| Formula | Symmetry | Method | Result | expt. |
|---|---|---|---|---|
| Mg3ZnCd2S3Se3 | Cm | GGA-PBE | density 3.806 g/cm³; mean distance to the nearest neighbour 2.482 Å; lattice constant a 7.195 Å; lattice constant b 12.48 Å; lattice constant c 7.176 Å; β of the conventional cell 109.5 ° | - |
| cubic Rb$_{2}$SnI$_{6}$ | - | GGA-PBEsol | density 4.644 g/cm³; mean distance to the nearest neighbour 3.129 Å; lattice constant a 11.46 Å; mean distance from Rb to its 12 nearest neighbours 4.050 Å | a = 11.6 Å (K2PtCl6 type) |
| cubic CdS | F-43m | GGA-PBEsol | density 4.836 g/cm³; mean distance to the nearest neighbour 2.526 Å; mean distance from Cd to its 4 nearest neighbours 2.526 Å | density 4.82 g/cm³ (cubic) |
| Hf1 S2 Se2 W1 | Pm | r2SCAN+D3(BJ) | density 7.722 g/cm³; mean distance to the nearest neighbour 2.493 Å; lattice constant a 6.582 Å; lattice constant b 3.370 Å; lattice constant c 11.71 Å; β of the conventional cell 104.7 ° | - |